crystal  system  theory  remark  result
silicon (100)-(2×1) with a single hydrogen on each dimer atom  etch step H(g) → H (on its neighbour Ge), with the surface's Si-Ge parted (the first reaction of H• near the Si-Ge back bond of (*Ge)2(*SiH)SiH; Ge in place of two of the site's Si neighbours), simulation cell with a 1.18 nm² cross-section parallel to the surface  HSE06-D3(BJ)//r2SCAN+rVV10 with a ωB97M-V cluster correction  not checked against measurements  reaction energy from the separated reactants to the product -0.81 eV
dissociation step SiH₃SiH(a) → SiH₃(a) + SiH(a) on the Si-terminated (101̄1) slab of hexagonal MoSi₂  -  r2SCAN+rVV10//rev-vdW-DF2  not checked against measurements; the surface itself rearranges  energy change of the surface reaction, each species adsorbed on its own -0.34 eV
surface reaction Al(CH₃CH(CH₂)CH₃)2(ads) + TiBr₄(ads) → Al(CH₃CH(CH₂)CH₃)2Br(ads) + TiBr₃(ads) on Al-terminated γ-TiAl(110)  -  rev-vdW-DF2  this method puts whole depositions too far uphill  energy change of the surface reaction, each species adsorbed on its own 0.20 eV
surface reaction CH₃CCH_ads → CH₃CC_ads + H_ads on NiAl(110), Al/Ni termination  -  r2SCAN+rVV10//rev-vdW-DF2  not checked against measurements  energy change of the surface reaction, each species adsorbed on its own 0.33 eV
elementary step CH₃C(CH)C(CH₂)CH₃* + O* → CH₃C(C)C(CH₂)CH₃* + OH* on Ru(101̄5)  -  optB88-vdW//rev-vdW-DF2  not checked against measurements  energy change of the surface reaction, each species adsorbed on its own -0.39 eV
glassy HfO₂  reaction Hf-O + HF → Hf-F + H-O of one molecule with one Hf-O bond, one site selected for a low-lying transition state and product, d(Hf–O) = 1.92 Å, ∠Hf–O–Hf = 113°, attacked Hf with 7 O neighbors, leaving O with 2 Hf  rev-vdW-DF2 on r2SCAN+rVV10 geometries  the same calculation in r2SCAN+rVV10 missed its lab check on reaction energies; a learned potential made the glass; other bonds change too; the search is unsure in glasses with a metal; the molecule falls apart with no barrier; the attacked bond doesn't fully break  energy change on reaction, starting from the free gas and the gas-free glass (negative when favoured) -1.38 eV
a-SiO_x with x = 1.5 (simulation cell: Si₄₄O₆₆)  reaction Si-Si + NH3 → Si-NH2 + H-Si of one molecule with one Si-Si bond, one site selected for a low-lying transition state, d(Si–Si) = 2.42 Å, attacked Si with 2 O and 2 Si neighbors, leaving Si with 2 O and 2 Si, ∠ at the latter = 102°, 111° and 117° from this bond  rev-vdW-DF2 on r2SCAN+rVV10 geometries  the same calculation in r2SCAN+rVV10 missed its lab check on reaction energies; the glass is a bond-switching model  energy change on reaction, starting from the free gas and the gas-free glass (negative when favoured) -1.06 eV
bare W(110) slab  reaction HfCp(NMe2)3 → C11H22HfN3* + H* (by C-H scission; HfCp(NMe2)3 = (cyclopentadienyl)tris(dimethylamido)hafnium) at a full inhibitor layer of ethanol (bound by EtOH → C2H5O* + ½ H2; 6.7 per nm²), cell footprint 1.48 nm²  r2SCAN+rVV10  not checked against measurements; a product has no bond to the surface, and might desorb  energy of the adsorbed products relative to the separated reactants 0.27 eV
otherwise clean (2×1)-Si(001) with a lone C atom right below the active site  reaction H* + H* → H2(g) (recombinative desorption) at the two atoms of one dimer (Si-H and Si-H), cell cross-section 2.36 nm² parallel to the surface  RPBE//r2SCAN+rVV10  not checked against measurements  reaction energy to the separated products 1.86 eV; reaction energy to the adsorbed products, before desorption 1.89 eV; desorption energy E_des (gaseous product) -0.03 eV
the reaction SiHI* → SiH* + I* on Si-terminated PtSi(011) (axes b < a < c)  -  rev-vdW-DF2  not checked against measurements  energy change of the surface reaction, each species adsorbed on its own -0.41 eV
the reaction SiH2OC(CF3)(CHC(CF3)(O))* → SiHOC(CF3)(CHC(CF3)(O))* + H* on Cu(111)  -  r2SCAN+rVV10//rev-vdW-DF2  not checked against measurements  energy change of the surface reaction, each species adsorbed on its own -0.18 eV
CH₃C(CH₂)(CH₃)N* → CH₃C(CH₂)CH₃* + N* on the Si-terminated TaSi₂(101̄2) surface  -  rev-vdW-DF2  not checked against measurements; the surface itself rearranges  energy change of the surface reaction, each species adsorbed on its own 0.27 eV
cyclo[CH(SiCl₃)CHCHCHCH](a) → Cp(a) + SiCl₃(a) step on a NiSi₂(111) slab with Si termination  -  optB88-vdW//rev-vdW-DF2  not checked against measurements  energy change of the surface reaction, each species adsorbed on its own -0.13 eV
elementary step Rh(acac)2* + O* → Rh(CH₃C(O)CHC(CH₂)O)(acac)* + OH* over Rh(211)  acac: acetylacetonate  RPBE//rev-vdW-DF2  this method puts whole depositions too far uphill  energy change of the surface reaction, each species adsorbed on its own -0.29 eV
amorphous HfAl2O5  reaction Al-O + NH3 → Al-NH2 + H-O of one molecule with one Al-O bond, at one 1.85 Å bond picked as typical, with the attacked Al bonded to 5 O, and the leaving O to 3 Al at angles of 100° and 131° to the bond  rev-vdW-DF2 on r2SCAN+rVV10 geometries  the same calculation in r2SCAN+rVV10 missed its lab check on reaction energies; a learned potential made the glass; other bonds change too; the search is unsure in glasses with a metal  energy change on reaction, starting from the free gas and the gas-free glass (negative when favoured) 2.08 eV
SiH₃F* dissociation into SiH₂F* and H* on the Si-terminated C49-TiSi₂(021) surface (a < c < b)  -  optB88-vdW//rev-vdW-DF2  not checked against measurements  energy change of the surface reaction, each species adsorbed on its own -0.87 eV
the reaction MoH2* → MoH* + H* on Mo(321)  -  RPBE//rev-vdW-DF2  this method puts whole depositions too far uphill  energy change of the surface reaction, each species adsorbed on its own -0.17 eV
the reaction ScCl* → Sc* + Cl* on Al/Sc-terminated Al3Sc(111)  -  rev-vdW-DF2  this method puts whole depositions too far uphill  energy change of the surface reaction, each species adsorbed on its own 0.99 eV
scission of surface-bound CH₃NH₂ into surface-bound CH₃ and NH₂ on the Hf/N termination of HfN(100)  -  optB88-vdW//rev-vdW-DF2  not checked against measurements; the program warned about an electronic state  energy change of the surface reaction, each species adsorbed on its own -1.15 eV
hydroxylated wurtzite ZnO(0001) with 5.6 bridging OH/nm²  reaction O-H* + O-ZnEt* → (O)2Zn* + C2H6 (later ligand exchange; following O-H* + ZnEt2 → O-ZnEt* + C2H6; the grafted Zn is bonded to one O and one OH of the surface), cell cross-section 1.08 nm² parallel to the surface  rev-vdW-DF2//r2SCAN+rVV10  not checked against measurements; may be largely strain; the polar slab has an unscreened field  reaction energy to the separated products 0.84 eV; reaction energy to the adsorbed products, before desorption 0.67 eV; desorption energy E_des (gaseous product) 0.17 eV
amorphous Ta2O5 with 4.7 OH per nm²  reaction O-H* + MoO2(acac)2 → O-MoO2(acac)* + Hacac (MoO2(acac)2 = bis(acetylacetonato)dioxomolybdenum), 1.27 nm² cell  r2SCAN+rVV10  not checked against measurements; one patch of a glass that a learned potential made; the slab has a lower form  energy of the adsorbed products relative to the separated reactants -2.11 eV; reaction energy from the separated reactants to the separated products -0.95 eV; overall reaction energy, separated reactants to separated products (annealed surface) -1.29 eV; desorption energy E_des of the gas-phase product 1.16 eV
hydrogenated amorphous silicon nitride (SiN:H) with 20% H (modelled as Si44N62H26)  reaction Si-H + H2S → Si-SH + H2 of one molecule with one Si-H bond, mean over 3 typical bonds  rev-vdW-DF2 on r2SCAN+rVV10 geometries  the same calculation in r2SCAN+rVV10 missed its lab check on reaction energies; the glass is a bond-switching model  energy of reaction (referenced to the free gas and pristine glass, with the byproduct desorbed to the gas phase, negative when favorable) -0.02 eV
TiNBr₂_ad → TiBr₂_ad + N_ad on TiN(100) (mixed N and Ti termination)  -  optB88-vdW//rev-vdW-DF2  this method puts whole depositions too far uphill  energy change of the surface reaction, each species adsorbed on its own 2.82 eV
the reaction CoCp(CO)2* + H* → Co(CO)2* + CpH* on Co(0001)  -  rev-vdW-DF2  this method puts whole depositions too far uphill  energy change of the surface reaction, each species adsorbed on its own 0.52 eV